Computed values

We ran HSE06 ΔSCF on r2SCAN geometries on an O atom (neighbours Ga at 1.83 Å (which has 4 O), In at 2.18 Å (6 O), In at 2.21 Å (6 O); 3.71 Å from the defect) at an O vacancy holding one H (charge -1; as H on metal; the missing O was bonded to 1 In and 2 Ga; nearest metals Ga at 1.5 Å, Zn at 1.6 Å, Zn at 2.3 Å, Ga at 2.5 Å and Ga at 3.0 Å) in amorphous form of InGaZnO4 (remark: not checked against measurements; a learned potential made the glass; metals trap two of the electrons, and in HSE06 such forms are almost never as stable as charge +1; without the cell's charged background, about 0.2 eV higher per unit of positive charge) and found that its O 1s XPS binding energy shift vs. the mean over O atoms in the defect-free film is -0.09 eV. We ran r2SCAN+rVV10 on initially bare α-MoO3(010) with 7.0 × 10¹⁴ O atoms/cm² each replaced by 2 F (in-plane supercell area: 1.29 nm2) (remark: a rebuilt layer, which a real surface needn't reach; from a provisional projection; the slab may be too thin) and found that its mean ICOHP of the intact Mo–O back bonds before modification, for surface Mo bonded to 2 F of the added atoms is -5.96 eV and its mean ICOHP of remaining molybdenum–oxygen back bonds after the modification at surface Mo attached to 2 added F is -6.10 eV. We ran r2SCAN+rVV10 + SOC on Cl on Bi's site in free-standing monolayer BiOCl (remark: such values missed their lab check) and found that its trap level E_t − E_v (0/+2) is 0.23 eV, its trap depth E_c − E_t (0/+2) is 2.61 eV and its vacuum-referenced (+2/0) charge transition level is -7.50 eV. When the reaction O-H* + MoCl5 → O-MoCl4* + HCl at a full inhibitor layer of butylphosphonic acid (bound by BuPO3H2 + OH* → PC4H10O3* + H2O; 3.3 per nm²), less one molecule per cell, on a-HfO2 with an OH site density of 6.7 sites/nm² (in-plane cell area 1.19 nm², pressure of the gas 10 Pa) is calculated with transition-state theory on rev-vdW-DF2//r2SCAN+rVV10 (remark: not checked against measurements; a product has no bond to the surface, and might desorb; one patch of a glass that a learned potential made; the separated products may be too high; with estimated vibrations), the Arrhenius activation energy of the gaseous product's desorption step, 400 °C is 0.52 eV and the log10[k_des(product) (s⁻¹)] at 400 °C is 12.9. When the etch step SF6(g) → F (on 1 Pd) + F (on 3 Pd) + SF4 (on 1 Pd), where the SF4 is held only through its F, with no bond from its S to the surface (SF6 breaking its S-F bond) on (111)-oriented palladium with a clean surface (in-plane supercell area: 1.05 nm2) is calculated with RPBE//r2SCAN+rVV10 (remark: not checked against measurements; its electronic state is in doubt), the adsorption energy before reaction (negative if bound) is 0.23 eV and the reaction energy from the separated reactants to the product is 0.15 eV. We ran HSE06 on r2SCAN geometries on an In atom (bonded to 5 O; 2.83 Å from the defect) at interstitial H (charge -1; as H on metal; nearest metals Ga at 1.7 Å, In at 2.3 Å, Ga at 2.5 Å, In at 2.8 Å and In at 3.1 Å) in amorphous indium gallium oxide with an atomic In:Ga ratio of 1:5 (remark: such values missed their lab check, which had only other elements; a learned potential made the glass; usually not the lowest form at this charge) and found that its C_Q (e²qQ/h) of ¹¹⁵In is 336 MHz. When a substitutional F dopant (FC) in cubic diamond (C) (neutral charge state, 1 unpaired electron, defect concentration 1 × 10²⁰ cm⁻³) is calculated with r2SCAN + T-matrix and Boltzmann transport (remark: this method missed its lab check; leaves out scattering by the defect's spin or reorientation), the avg. phonon-defect relaxation rate 1/τ_def (f = 4 THz) is 0.54 ns⁻¹, the avg. phonon-defect relaxation rate 1/τ_def (f = 6 THz) is 3.7 ns⁻¹, the avg. phonon-defect relaxation rate 1/τ_def (f = 8 THz) is 34 ns⁻¹, the avg. phonon-defect relaxation rate 1/τ_def (f = 12 THz) is 160 ns⁻¹, the avg. phonon-defect relaxation rate 1/τ_def (f = 16 THz) is 130 ns⁻¹ and the avg. phonon-defect relaxation rate 1/τ_def (f = 24 THz) is 120 ns⁻¹. When an In atom (bonded to 6 O; to 5 O without the defect; 3.73 Å from the defect) at an O vacancy holding one H (charge +1; as H on metal; the missing O was bonded to 3 In; nearest metals In at 2.0 Å, In at 2.1 Å, In at 2.8 Å, In at 3.3 Å and In at 3.7 Å) in amorphous indium zinc oxide with an atomic In:Zn ratio of 2:1 is calculated with r2SCAN (remark: such values missed their lab check, which had only other elements; a learned potential made the glass), the C_Q (e²qQ/h) of ¹¹⁵In is -204 MHz and the η (EFG) is 0.54. When NH3* → NH2* + H* on the Si-terminated NiSi2(111) surface is calculated with harmonic transition-state theory on r2SCAN+rVV10//rev-vdW-DF2 (remark: the same calculation in rev-vdW-DF2 missed its lab check on barriers), the log10 of the forward rate constant in s⁻¹ at 200 °C is 3.9, the log10 of the forward rate constant in s⁻¹ at 300 °C is 5.3, the log10 of the forward rate constant in s⁻¹ at 400 °C is 6.3, the log10(k_rev/s⁻¹) at 300 °C, per site at unit coverages is 0.8 and the log10 of the reaction probability per incident gas molecule at 300 °C is -2.4. We ran ωB97X-D3(BJ) on the gas-phase reaction WCl5 + SiH3NHSiH3 → W(N(SiH3)2)Cl4 + HCl (second reactant: a molecular model of an imide bridge; surface modeled: silicon nitride) and found that its W–Cl interatomic distance for the bond that reacts in the first reactant is 2.30 Å, its W-Cl Mayer BO (reacting bond, reactant 1) is 1.10, its Hirshfeld atomic charge on tungsten in reactant 1 is 0.51 e, its length of the hydrogen–nitrogen bond that reacts in the second reactant is 1.01 Å and its H–N Mayer bond order in the second reactant (reacting bond) is 0.91. We ran scalar-relativistic CCSD(T) on a free pair of neutral fluorine and tungsten atoms (lowest-energy state found, with respect to the isolated atoms) (remark: not checked against measurements) and found that its interaction energy ΔE_int at 0.6 Å is 521.7 eV and its interaction energy ΔE_int at 0.7 Å is 287.6 eV. We ran binary-encounter-Bethe (BEB) theory on Hartree-Fock orbitals with an ωB97M-V threshold on gaseous Ge(OH)2 (name: dihydroxogermanium) (remark: not checked against measurements) and found that its total electron ionization cross section at 100 eV is 6.46 Å², its total electron ionization cross section at 200 eV is 5.32 Å², its total electron ionization cross section at 500 eV is 3.22 Å² and its total electron ionization cross section at 1000 eV is 1.98 Å².